Relaxed structures from a DFT study of the reaction TaCl5* → TaCl4* + Cl* on Si-terminated TaSi2(10-12) precovered with 6.5 CH3 per nm²

They can include metastable forms and reference structures, such as a clean host or a free molecule. Learned potentials proposed many of the starting structures, and made any amorphous part.

A slab (C10H30Si60Ta27), relaxed in rev-vdW-DF2 with the first 45 atoms held:
127
Lattice="14.3049 0 0 -4.6427 10.6756 0 0 0 25" pbc="T T F"
Si 10.787 1.638 6
Si 6.519 2.264 6.038
Si -0.298 5.197 6
Si 9.74 5.822 6.038
Si 2.923 8.755 6
Si -1.344 9.381 6.038
Si 13.721 0.529 6.488
Si 2.636 4.087 6.488
Si 5.857 7.646 6.488
Ta 8.317 0.564 6.88
Si 4.068 1.101 6.86
Ta 11.538 4.123 6.88
Si 7.289 4.66 6.86
Ta 0.454 7.681 6.88
Si 10.509 8.218 6.86
Ta 0.257 3.004 7.31
Ta 3.478 6.563 7.31
Ta 6.698 10.121 7.31
Ta 1.67 0.107 7.74
Ta 4.891 3.665 7.74
Ta 8.112 7.224 7.74
Si 9.069 3.049 7.759
Si -2.015 6.607 7.759
Si 1.205 10.166 7.759
Si 12.182 1.921 8.132
Si 1.098 5.48 8.132
Si 4.319 9.038 8.132
Si 6.761 2.045 8.581
Si 2.493 2.671 8.62
Si 9.981 5.604 8.581
Si 5.714 6.229 8.62
Si -1.103 9.162 8.581
Si 8.935 9.788 8.62
Si 9.695 0.936 9.069
Si -1.389 4.494 9.069
Si 1.831 8.053 9.069
Si 0.042 1.508 9.442
Si 3.263 5.067 9.442
Si 6.483 8.625 9.442
Ta 4.291 0.971 9.461
Ta 7.512 4.53 9.461
Ta 10.733 8.088 9.461
Ta 10.536 3.411 9.891
Ta -0.548 6.97 9.891
Ta 2.672 10.528 9.891
Ta 11.962 0.516 10.309
Si 5.024 3.463 10.312
Ta 0.872 4.081 10.275
Si 8.279 7.023 10.316
Ta 4.092 7.621 10.32
Si -2.795 10.563 10.306
Si 8.183 2.338 10.677
Si 11.399 5.889 10.664
Si 0.312 9.422 10.668
Si 2.731 2.48 11.238
Si 1.712 6.655 11.191
Si 4.92 10.241 11.158
Si 12.764 3.057 11.275
Si 5.915 6.034 11.309
Si 9.154 9.601 11.271
Si 5.673 1.407 11.636
Si 8.853 4.956 11.796
Si -2.184 8.502 11.804
Ta 0.314 1.415 11.983
Ta 3.485 4.955 12.025
Ta 6.744 8.597 11.96
Si -0.73 5.469 12.15
Si 2.465 9.013 12.137
Si 10.342 1.959 12.165
Ta 3.37 0.247 12.343
Ta 6.532 3.766 12.336
Ta 9.796 7.35 12.365
Ta 7.907 0.884 12.758
Si 1.153 3.739 12.847
Ta 11.125 4.504 12.755
Ta 0.112 8.048 12.811
Si 4.453 7.771 12.9
Si 11.995 0.384 13.001
Si -3.658 9.916 13.193
Si 4.226 2.617 13.259
Si 7.442 6.418 13.263
Si 8.822 3.166 13.626
Si -2.209 6.761 13.665
Si 1.047 10.383 13.656
Si 1.208 5.85 13.778
Si 5.175 9.987 13.807
H 3.952 5.44 14.173
Si 13.519 1.772 14.298
C 4.094 6.55 14.328
H 11.429 3.1 14.405
H -1.387 4.218 14.459
H 9.518 7.85 14.466
C 9.837 8.929 14.637
C 12.454 3.28 14.819
H 3.237 6.914 14.907
H 8.894 9.427 14.911
H 4.977 6.583 14.98
H 0.15 8.216 14.952
C 7.278 6.046 15.148
C 0.743 9.177 15.146
H 6.62 5.205 15.41
C 9.134 3.272 15.531
H 8.285 5.815 15.525
H -3.805 8.866 15.509
C -2.134 6.896 15.591
H 1.667 8.854 15.65
C 1.32 5.485 15.671
H 6.928 6.949 15.672
C 5.477 9.653 15.679
H 9.706 2.377 15.82
H 0.754 0.522 15.902
H 12.306 3.387 15.906
H 9.689 4.16 15.866
H 2.184 4.833 15.871
H -1.91 7.914 15.941
H 6.418 9.112 15.861
H 0.095 9.72 15.851
C -0.076 1.233 15.978
H 8.165 3.242 16.049
H 0.415 4.943 15.984
H -1.333 6.24 15.959
H 11.221 6.567 16.042
H 4.643 9.071 16.106
H 5.52 10.614 16.216
H 1.405 6.395 16.285
H 0.314 2.149 16.454
H 13.453 0.82 16.642
